Simulation summary

Calculations on an In atom (bonded to 6 O; 3.40 Å from the defect) at interstitial H (charge -1; as H on metal; nearest metals In at 1.8 Å, In at 1.9 Å, In at 3.0 Å, In at 3.4 Å and Zn at 3.7 Å) in a-InZnO (In:Zn = 2:1) with r2SCAN (remark: not checked against measurements; a learned potential made the glass; usually not the lowest form at this charge; includes a lasting rearrangement of the glass; without the cell's charged background, about 0.2 eV higher per unit of positive charge; with the core hole its sign may differ) yield an initial-state In 1s binding-energy shift (relative to its element's mean in the defect-free film) of -0.11 eV and an initial-state In 1s binding-energy shift (relative to the same atom without the defect) of 0.08 eV.
Calculations on an In atom (bonded to 6 O; 3.77 Å from the defect) at an O vacancy (charge +2; the missing O was bonded to 1 In, 1 Ga and 1 Zn; nearest metals Zn at 1.8 Å, Ga at 2.0 Å, In at 2.6 Å, In at 3.3 Å and In at 3.4 Å) in amorphous InGaZnO_x (In/Ga/Zn molar ratio 3/1/2) with r2SCAN (remark: not checked against measurements; a learned potential made the glass; the structure isn't a minimum in HSE06; without the cell's charged background, about 0.2 eV higher per unit of positive charge; with the core hole its sign may differ) yield an initial-state In 1s binding-energy shift (relative to its element's mean in the defect-free film) of 0.08 eV and an initial-state In 1s binding-energy shift (relative to the same atom without the defect) of 0.31 eV.
Calculations on an In atom (bonded to 6 O; to 5 O without the defect; 2.60 Å from the defect) at interstitial H (charge +1; as a hydroxyl; nearest metals In at 2.6 Å, In at 2.7 Å, In at 2.7 Å, Ga at 2.8 Å and In at 3.0 Å) in amorphous InGaZnO_x (In/Ga/Zn molar ratio 3/2/1) with r2SCAN (remark: not checked against measurements; a learned potential made the glass; without the cell's charged background, about 0.2 eV higher per unit of positive charge; with the core hole its sign may differ) yield an initial-state In 1s binding-energy shift (relative to its element's mean in the defect-free film) of 0.00 eV and an initial-state In 1s binding-energy shift (relative to the same atom without the defect) of 0.04 eV.
Calculations on an In atom (bonded to 6 O; 3.21 Å from the defect) at an O vacancy holding two H (charge +2; as one H on metal and a hydroxyl; the missing O was bonded to 2 In and 2 Zn; nearest metals In at 2.1 Å, In at 2.2 Å, Zn at 2.6 Å, Zn at 3.1 Å and Zn at 3.2 Å) in amorphous InGaZnO_x (In/Ga/Zn molar ratio 2/1/3) with r2SCAN (remark: not checked against measurements; a learned potential made the glass; without the cell's charged background, about 0.2 eV higher per unit of positive charge; with the core hole its sign may differ) yield an initial-state In 1s binding-energy shift (relative to its element's mean in the defect-free film) of 0.31 eV and an initial-state In 1s binding-energy shift (relative to the same atom without the defect) of 0.23 eV.
Calculations on an In atom (bonded to 6 O; to 5 O without the defect; 2.71 Å from the defect) at interstitial H (charge +1; as a hydroxyl; nearest metals In at 2.5 Å, In at 2.6 Å, In at 2.7 Å, In at 2.7 Å and Ga at 3.2 Å) in a-InGaO (In:Ga = 2:1) with r2SCAN (remark: not checked against measurements; a learned potential made the glass; without the cell's charged background, about 0.2 eV higher per unit of positive charge; with the core hole its sign may differ) yield an initial-state In 1s binding-energy shift (relative to its element's mean in the defect-free film) of -0.19 eV and an initial-state In 1s binding-energy shift (relative to the same atom without the defect) of -0.03 eV.
With r2SCAN, we obtain for an In atom (bonded to 5 O; 2.99 Å from the defect) at an O vacancy holding one H (charge +1; as H on metal; the missing O was bonded to 2 Ga and 1 Zn; nearest metals Ga at 1.7 Å, Ga at 1.7 Å, Zn at 2.6 Å, Ga at 3.5 Å and Zn at 3.5 Å) in amorphous InGaZnO_x (In/Ga/Zn molar ratio 2/3/1) (remark: not checked against measurements; a learned potential made the glass; includes a lasting rearrangement of the glass; without the cell's charged background, about 0.2 eV higher per unit of positive charge; with the core hole its sign may differ) an initial-state In 1s binding-energy shift (relative to its element's mean in the defect-free film) of 0.10 eV and an initial-state In 1s binding-energy shift (relative to the same atom without the defect) of 0.19 eV.
With r2SCAN, we obtain for an In atom (bonded to 5 O; to 4 O without the defect; 3.13 Å from the defect) at an O vacancy (charge +2; the missing O was bonded to 1 In, 1 Ga and 2 Zn; nearest metals Ga at 2.1 Å, Zn at 2.4 Å, In at 2.6 Å, Zn at 2.8 Å and In at 3.1 Å) in amorphous InGaZnO_x (In/Ga/Zn molar ratio 2/1/2) (remark: not checked against measurements; a learned potential made the glass; includes a lasting rearrangement of the glass; without the cell's charged background, about 0.2 eV higher per unit of positive charge; with the core hole its sign may differ) an initial-state In 1s binding-energy shift (relative to its element's mean in the defect-free film) of -0.30 eV and an initial-state In 1s binding-energy shift (relative to the same atom without the defect) of 0.03 eV.
With r2SCAN, we obtain for an In atom (neighbours O at 2.09, 2.17, 2.17, 2.20 and 2.22 Å; nearest metal Zn at 2.93 Å) in a-InZnO (In:Zn = 1:2) (defect-free, quenched sample 7) (remark: not checked against measurements; a learned potential made the glass) an initial-state In 1s binding-energy shift (relative to its element's mean in the defect-free film) of 0.41 eV.
With r2SCAN, we obtain for an In atom (bonded to 6 O; 3.91 Å from the defect) at an O vacancy holding two H (charge +2; as one H on metal and a hydroxyl; the missing O was bonded to 4 In; nearest metals In at 2.1 Å, In at 2.3 Å, In at 2.5 Å, In at 2.6 Å and Ga at 3.3 Å) in amorphous In-Ga-Zn oxide (In:Ga:Zn = 4:1:1) (remark: not checked against measurements; a learned potential made the glass; without the cell's charged background, about 0.2 eV higher per unit of positive charge; with the core hole its sign may differ) an initial-state In 1s binding-energy shift (relative to its element's mean in the defect-free film) of 0.52 eV and an initial-state In 1s binding-energy shift (relative to the same atom without the defect) of 0.27 eV.
With r2SCAN, we obtain for an In atom (bonded to 6 O; to 5 O without the defect; 3.65 Å from the defect) at an O vacancy (charge +2; the missing O was bonded to 4 In; nearest metals In at 1.8 Å, In at 2.4 Å, In at 2.9 Å, In at 3.0 Å and Zn at 3.2 Å) in a-InZnO (In:Zn = 5:1) (remark: not checked against measurements; a learned potential made the glass; without the cell's charged background, about 0.2 eV higher per unit of positive charge; with the core hole its sign may differ) an initial-state In 1s binding-energy shift (relative to its element's mean in the defect-free film) of -0.04 eV and an initial-state In 1s binding-energy shift (relative to the same atom without the defect) of -0.20 eV.
Calculations on an In atom (bonded to 4 O; to 5 O without the defect; 2.48 Å from the defect) at an O vacancy holding one H (charge +1; as H on metal; the missing O was bonded to 2 In and 1 Ga; nearest metals Ga at 1.8 Å, In at 2.5 Å, In at 2.5 Å, Zn at 3.2 Å and In at 3.6 Å) in amorphous InGaZnO_x (In/Ga/Zn molar ratio 5/1/6) with r2SCAN (remark: not checked against measurements; a learned potential made the glass; without the cell's charged background, about 0.2 eV higher per unit of positive charge; with the core hole its sign may differ) yield an initial-state In 1s binding-energy shift (relative to its element's mean in the defect-free film) of 0.82 eV and an initial-state In 1s binding-energy shift (relative to the same atom without the defect) of 0.48 eV.
With r2SCAN, we obtain for an In atom (neighbours O at 2.17, 2.19, 2.20, 2.24 and 2.26 Å; H at 1.87 Å; nearest metal Ga at 3.15 Å; 1.87 Å from the defect) at an O vacancy with one H 2.2 Å away (charge -1; as H on metal; the missing O was bonded to 1 In and 2 Ga; the metals nearest to the vacant site are Ga at 1.0 Å, Ga at 1.8 Å, In at 2.7 Å, In at 3.0 Å and Zn at 3.4 Å) in amorphous In-Ga-Zn oxide (In:Ga:Zn = 2:1:1) (remark: not checked against measurements; a learned potential made the glass; metals trap two of the electrons, and in HSE06 such forms are almost never as stable as charge +1; without the cell's charged background, about 0.2 eV higher per unit of positive charge; with the core hole its sign may differ) an initial-state In 1s binding-energy shift (relative to its element's mean in the defect-free film) of 0.10 eV and an initial-state In 1s binding-energy shift (relative to the same atom without the defect) of -0.34 eV.
Calculations on an In atom (bonded to 5 O and 1 H; to 6 O without the defect; 1.96 Å from the defect) at an O vacancy with one H 4.4 Å away (charge +1; as H on metal; the missing O was bonded to 2 Ga and 1 Zn; the metals nearest to the vacant site are Ga at 1.8 Å, Ga at 2.0 Å, Zn at 2.7 Å, Zn at 2.9 Å and Zn at 3.2 Å) in a-InGaZnO$_4$ cooled at a rate of 3 × 10¹² K/s with r2SCAN (remark: not checked against measurements; a learned potential made the glass; without the cell's charged background, about 0.2 eV higher per unit of positive charge; with the core hole its sign may differ) yield an initial-state In 1s binding-energy shift (relative to its element's mean in the defect-free film) of 0.44 eV and an initial-state In 1s binding-energy shift (relative to the same atom without the defect) of 0.20 eV.
With r2SCAN, we obtain for an In atom (bonded to 6 O; 3.66 Å from the defect) at an O vacancy (charge 0; the missing O was bonded to 2 In and 1 Ga; nearest metals In at 1.4 Å, Ga at 1.8 Å, In at 2.9 Å, In at 3.3 Å and Zn at 3.5 Å) in amorphous In-Ga-Zn oxide (In:Ga:Zn = 3:1:1) (remark: not checked against measurements; a learned potential made the glass; includes a lasting rearrangement of the glass; with the core hole its sign may differ) an initial-state In 1s binding-energy shift (relative to its element's mean in the defect-free film) of -0.36 eV and an initial-state In 1s binding-energy shift (relative to the same atom without the defect) of -0.04 eV.
Calculations on an In atom (neighbours O at 2.05, 2.10, 2.18, 2.25 and 2.30 Å; nearest metal Ga at 3.29 Å; 3.49 Å from the defect) at an O vacancy (charge +2; the missing O was bonded to 3 Ga; nearest metals Ga at 2.2 Å, Ga at 2.2 Å, Ga at 2.8 Å, Ga at 2.9 Å and Ga at 3.5 Å) in amorphous In-Ga oxide (In:Ga = 1:1) with r2SCAN (remark: not checked against measurements; a learned potential made the glass; without the cell's charged background, about 0.2 eV higher per unit of positive charge; with the core hole its sign may differ) yield an initial-state In 1s binding-energy shift (relative to its element's mean in the defect-free film) of 0.51 eV and an initial-state In 1s binding-energy shift (relative to the same atom without the defect) of 0.35 eV.
Calculations on an In atom (bonded to 5 O and 1 H; to 6 O without the defect; 2.32 Å from the defect) at an O vacancy holding one H (charge +1; as H on metal; the missing O was bonded to 3 In and 1 Ga; nearest metals Ga at 1.8 Å, In at 2.2 Å, In at 2.3 Å, In at 2.8 Å and Ga at 3.4 Å) in a-InGaO (In:Ga = 3:1) with r2SCAN (remark: not checked against measurements; a learned potential made the glass; without the cell's charged background, about 0.2 eV higher per unit of positive charge; with the core hole its sign may differ) yield an initial-state In 1s binding-energy shift (relative to its element's mean in the defect-free film) of 0.11 eV and an initial-state In 1s binding-energy shift (relative to the same atom without the defect) of 0.34 eV.
With r2SCAN, we obtain for an In atom (bonded to 5 O; to 6 O without the defect; 3.58 Å from the defect) at interstitial H (charge +1; as a hydroxyl; nearest metals Ga at 2.4 Å, Ga at 2.4 Å, Ga at 2.7 Å, In at 3.1 Å and Ga at 3.1 Å) in amorphous InGaZnO_x (In/Ga/Zn molar ratio 1/4/1) (remark: not checked against measurements; a learned potential made the glass; without the cell's charged background, about 0.2 eV higher per unit of positive charge; with the core hole its sign may differ) an initial-state In 1s binding-energy shift (relative to its element's mean in the defect-free film) of 0.46 eV and an initial-state In 1s binding-energy shift (relative to the same atom without the defect) of 0.40 eV.